Simulation summary

Compound	System	Method	Remark	Harmonic vibrational wavenumber ν̃ [cm-1]
a-SiO₂ with 4.1 surface OH sites per nm²	band of the Si-O stretch of OH bonded to Si (the lower in wavenumber of 2 such; one mode per cell) at the reacting site after the step O-H* + SiMe3(NC4H8) → O-SiMe2(NC4H8)* + CH4, in-plane cell area of 1.5 nm²	r2SCAN+rVV10	such values missed their lab check in r2SCAN+rVV10; one small patch, and a learned potential made the glass; the product may have lower forms	933